Computed values

When cobalt interstitial in amorphous MgAl2O4 (q = 0, cell-to-cell mean) is calculated with PBEsol on r2SCAN geometries (remark: not checked against measurements; a learned potential made the glass; an electronic state is unsure; charge or spin leaves the guest in some cells), the ΔE‡ for 10 Å migration from the lowest-energy site is 2.05 eV.
We ran PBEsol on r2SCAN geometries on an added Sn atom in a-SiBCN (8% H) (q = 0, cell-to-cell mean) (remark: not checked against measurements; the glass is a bond-switching model; the guest binds to a flaw of the glass in some cells; the glass settles at the lowest site, which raises the barrier; a lower path may be missing) and found that its ΔE‡ for 10 Å migration from the lowest-energy site is 1.71 eV.
We ran DFT-r2SCAN on hafnium interstitial in amorphous InGaZnO4 (q = +4, cell-to-cell mean) (remark: not checked against measurements; a learned potential made the glass; a lower path may be missing) and found that its ΔE‡ for 10 Å migration from the lowest-energy site is 4.47 eV.
We ran r2SCAN+rVV10 on r2SCAN geometries on molybdenum interstitial in amorphous La2Si2O7 (q = 0, cell-to-cell mean) (remark: not checked against measurements; a learned potential made the glass) and found that its ΔE‡ for 10 Å migration from the lowest-energy site is 2.72 eV.
When an extra Ag atom in porous organosilicate glass (SiCOH) with two methyl groups to three Si (charge 0, mean over cells) is calculated with r2SCAN+rVV10 on r2SCAN geometries (remark: not checked against measurements; the glass is a bond-switching model), the ΔE‡ for 10 Å migration from the lowest-energy site is 0.18 eV.
When a single Ge interstitial in amorphous SiOₓ, x = 1.5 (q = 0, cell-to-cell mean) is calculated with HSE06 on r2SCAN geometries (remark: not checked against measurements; the glass is a bond-switching model; an electronic state is unsure), the ΔE‡ for 10 Å migration from the lowest-energy site is 2.50 eV.
When an extra Ag atom in fluorosilicate glass (SiOF) with 7% F (q = +1, cell-to-cell mean) is calculated with r2SCAN+rVV10 on r2SCAN geometries (remark: not checked against measurements; the glass is a bond-switching model), the ΔE‡ for 10 Å migration from the lowest-energy site is 0.53 eV.
We ran DD-PBE0 on r2SCAN geometries on Ti dissolved interstitially in a-SiCN:H with 21% H (q = 0, cell-to-cell mean) (remark: not checked against measurements; the glass is a bond-switching model; a saddle is unconfirmed; the guest binds to a flaw of the glass in some cells; an electronic state is unsure; a lower path may be missing) and found that its ΔE‡ for 10 Å migration from the lowest-energy site is 4.20 eV.